PBE0-D3(BJ) predicts that gaseous SbF has a dipole moment of the molecule, μ of 2.29 D, an orbital energy of the HOMO of -6.44 eV, a computed E_LUMO − E_HOMO of 3.58 eV, a zero-point vibrational energy (ZPVE) of 3.7 kJ/mol, a standard-state entropy at 298 K of 240 J/(mol K) and a harmonic ν̃ of the most intense IR band of 612 cm-1.

scalar-relativistic r²SCAN gives the I–Xe pair (neutral atoms, isolated) (lowest electronic state located, positive if the negative end points away from Xe) an electric dipole moment μ(r = 0.8 Å) of -0.16 D, an electric dipole moment μ(r = 0.9 Å) of 0.26 D, an electric dipole moment μ(r = 1 Å) of 0.45 D, an electric dipole moment μ(r = 1.1 Å) of 0.71 D, an electric dipole moment μ(r = 1.2 Å) of 0.88 D and an electric dipole moment μ(r = 1.3 Å) of 0.93 D.

rev-vdW-DF2 gives gaseous Hf(BH4)4 (from the crystal with space group P-43m, 1 formula unit per primitive cell, hypothetical packing copied from the Zr analogue) a magnitude of the molecular dipole of 0.00 D, a lowest harmonic wavenumber of 203 cm-1 and a Hf-B bond length (avg.) of 2.286 Å.

ωB97M-V without VV10//ωB97X-D3(BJ) predicts that gaseous ZrF4(NMe3) (name: tetrafluoro(trimethylamine)zirconium) has a permanent dipole moment (PDM) of 5.55 D.

PBE0-D3(BJ) predicts that gaseous SbH2(NH2) has a dipole moment of the molecule, μ of 1.03 D, an orbital energy of the HOMO of -7.33 eV, a computed E_LUMO − E_HOMO of 6.42 eV, a zero-point vibrational energy (ZPVE) of 102.3 kJ/mol, a standard-state entropy at 298 K of 284 J/(mol K) and a harmonic ν̃ of the most intense IR band of 1901 cm-1.

scalar-relativistic r²SCAN predicts that the Be–Ga pair (neutral atoms, isolated) (lowest electronic state located, positive if the negative end points away from Ga) has an electric dipole moment μ(r = 1.4 Å) of 0.08 D, an electric dipole moment μ(r = 1.5 Å) of -0.09 D, an electric dipole moment μ(r = 1.6 Å) of -0.21 D, an electric dipole moment μ(r = 1.8 Å) of -0.32 D, an electric dipole moment μ(r = 2 Å) of -0.29 D and an electric dipole moment μ(r = 2.2 Å) of -0.19 D.

PBE0-D3(BJ) gives gaseous GaMe2(OCH2CF3) a dipole moment of the molecule, μ of 3.02 D, an orbital energy of the HOMO of -7.94 eV, a computed E_LUMO − E_HOMO of 7.35 eV, a zero-point vibrational energy (ZPVE) of 312.9 kJ/mol, a standard-state entropy at 298 K of 461 J/(mol K) and a harmonic ν̃ of the most intense IR band of 1179 cm-1.

ωB97M-V without VV10//ωB97X-D3(BJ) gives gaseous MoClBr3 (name: tribromochloromolybdenum) a permanent dipole moment (PDM) of 0.10 D.